DFT results

Calculations on ordered In0.75Al0.25Bi [P-4m2] with PET-OMat-S (machine-learned potential) yield a heat of formation of 0.06 eV per atom.
With r2SCAN+D3(BJ), we obtain for ordered GaI0.5Br0.5 [C2/m] a hole effective mass mh* harmonically averaged over directions of 0.191 m_e, a GH of 7.88 GPa, an E_VRH of 20.10 GPa and a Poisson's ratio from the Hill-averaged bulk and shear moduli of 0.276.
Calculations on PtMgIn [F-43m] with RPA@r2SCAN yield an energy of mixing ΔE_mix (reference states: PtIn2 and PtMg2, both in space group Fm-3m) of -33.64 meV atom⁻¹.
Calculations on skippenite (Bi2Se2Te) with DFT (LDA) yield a lowest Γ-point phonon frequency excluding acoustic modes (imaginary reported as negative) of 49.59 cm-1.